Simulation summary

Calculations on the reaction C7H5O2* + H* → PhCOOH at a full inhibitor layer of benzoic acid (bound by PhCOOH + OH* → C7H5O2* + H2O; 5.0 per nm²) on amorphous HfO2 surface with an OH density of 6.7 nm⁻² (1.19 nm² surface unit cell) with transition-state theory on HSE06-D3(BJ)//r²SCAN+rVV10 (remark: r2SCAN+rVV10 missed its lab check on layers' densities and losses; one patch of a glass that a learned potential made; the loss may only thin the layer) yield a log10(net TOF / s⁻¹) at 150 °C, without competing reactions of -0.3, a log10(net TOF / s⁻¹) at 250 °C, without competing reactions of 3.5, a log10(net TOF / s⁻¹) at 350 °C, without competing reactions of 6.0 and a log10(net TOF / s⁻¹) at 450 °C, without competing reactions of 7.7.
Calculations on the reaction C4H4N* + H2 → pyrrole + H* at a full inhibitor layer of pyrrole (bound by pyrrole → C4H4N* + ½ H2; 4.7 per nm²) on clean (110) surface of tungsten (at a gas pressure of 10 Pa, in a 1.48 nm² simulation cell) with transition-state theory on optB88-vdW//r²SCAN+rVV10 (remark: r2SCAN+rVV10 missed its lab check on layers' densities and losses; a barrierless path may exist; a lower path may exist; the loss may only thin the layer; the saddle may be that of another motion) yield a log10(net TOF / s⁻¹) at 150 °C, without competing reactions of -9.4, a log10(net TOF / s⁻¹) at 250 °C, without competing reactions of -7.0, a log10(net TOF / s⁻¹) at 350 °C, without competing reactions of -5.3 and a log10(net TOF / s⁻¹) at 450 °C, without competing reactions of -4.1.
With transition-state theory on rev-vdW-DF2//r²SCAN+rVV10, we obtain for the reaction O-H* + Co(iPr-amd)2 → O-Co(iPr-amd)* + HiPr-amd (Co(iPr-amd)2 = bis(N,N'-diisopropylacetamidinato)cobalt) on SiOCH, modeled as methylated amorphous SiO2 with 2.8 Si-CH3 and 1.4 OH per nm² (at a gas pressure of 10 Pa, in a 1.45 nm² simulation cell) (remark: this method missed its lab check on sticking probabilities; one patch of a glass that a learned potential made; the slab may have a lower form) a log10(net TOF / s⁻¹) at 150 °C, without competing reactions of 3.7, a log10(net TOF / s⁻¹) at 250 °C, without competing reactions of 2.2, a log10(net TOF / s⁻¹) at 350 °C, without competing reactions of 1.1 and a log10(net TOF / s⁻¹) at 450 °C, without competing reactions of 0.4.
With transition-state theory on rev-vdW-DF2//r²SCAN+rVV10, we obtain for the reaction RuCpEt(CO)2 → Ru(C5H5)Et(CO)* + CO* (RuCpEt(CO)2 = dicarbonyl(cyclopentadienyl)(ethyl)ruthenium) at a full inhibitor layer of aniline (bound by aniline → C6H6N* + ½ H2; 4.5 per nm²), less one molecule per cell, on clean TiN(100) surface (at a gas pressure of 10 Pa, in a 1.78 nm² simulation cell) (remark: not checked against measurements; from a constrained structure, not a true saddle; the product can fall back, so it assumes a further step that takes 1 s; with estimated vibrations) a log10(net TOF / s⁻¹) at 150 °C, without competing reactions of -29.3, a log10(net TOF / s⁻¹) at 250 °C, without competing reactions of -26.8 and a log10(net TOF / s⁻¹) at 350 °C, without competing reactions of -25.1.